{"formula": "(111) ZrAsS surface", "sg": "P4/nmm", "xc": "r²SCAN+rVV10", "work function [eV]": 3.81}